First-principles data

We ran HSE06 on BaHf2F10 [C2/c] and found that its calculated minimum direct band gap is 9.09 eV, its bandgap calculated with spin–orbit coupling (SOC) is 9.07 eV and its calculated minimum vertical band gap in the presence of SOC is 9.07 eV.

We ran HSE06 on Na4CoO4 [P-1] and found that its calculated minimum direct band gap is 3.26 eV.

When TlCaSCl [R3m] is calculated with HSE06, the calculated minimum direct band gap is 3.85 eV, the bandgap calculated with spin–orbit coupling (SOC) is 3.14 eV and the calculated minimum vertical band gap in the presence of SOC is 3.73 eV.

When KCaVO4 [Cmcm] is calculated with HSE06, the calculated minimum direct band gap is 5.29 eV and the bandgap calculated with spin–orbit coupling (SOC) is 5.29 eV.

We ran HSE06 on NaLiCO3 [P-62m] and found that its calculated minimum direct band gap is 6.32 eV and its bandgap calculated with spin–orbit coupling (SOC) is 6.32 eV.

When K4ZrO4 [P-1] is calculated with HSE06, the calculated minimum direct band gap is 4.48 eV and the bandgap calculated with spin–orbit coupling (SOC) is 4.42 eV.

When ZnAuF5 [P-1] is calculated with HSE06, the calculated minimum direct band gap is 4.15 eV, the bandgap calculated with spin–orbit coupling (SOC) is 3.89 eV and the calculated minimum vertical band gap in the presence of SOC is 4.25 eV.

We ran r²SCAN+rVV10 on CsLiHgCl4 [P2_1/m] and found that its calculated minimum direct band gap is 3.16 eV and its bandgap calculated with spin–orbit coupling (SOC) is 3.12 eV.